* tetragonal AgCu2SbTe4 [No. 121]: r2SCAN+rVV10 shear modulus μ 18 GPa, elastic modulus 47 GPa
* rhombohedral ordered Hf0.25Ti0.75Ru [No. 166]: DFT-r2SCAN average surface energy of the equilibrium crystal shape 2.80 J/m², flatness of the equilibrium crystal shape 1, elongation of the equilibrium morphology 1, Wadell sphericity of the Wulff polyhedron 0.97, nanoparticle formation energy (size 5 nm) -0.496 eV/atom
* monoclinic LiVMoO6 [No. 11]: DFT-HSE06 magnetic moment 0.00 Bohr magnetons per atom
* Rb2GeTeO6 [R3]: DFT-r2SCAN formation energy per atom -1.60 eV/atom
* cubic Mn2Ge3O8 [No. 212]: r2SCAN+U bulk elastic modulus 152 GPa
* monoclinic Ca5(BO3)3F [No. 8]: DFT-HSE06 calculated smallest direct gap 6.04 eV
* triclinic RhCd12As23(001) surface [No. 1]: r2SCAN+rVV10 surface formation energy 0.65 J/m²
* PtHfTe4 [Pmn21]: r2SCAN+D4 calculated smallest direct gap 0.18 eV